compound, space group, functional, theoretical VBM–CBM gap [eV]
ordered ZnTe0.875S0.125, #156, r2SCANh, 2.00
Hf2PtSeS3Te2, Cm, HSE06+D3(BJ), 0.50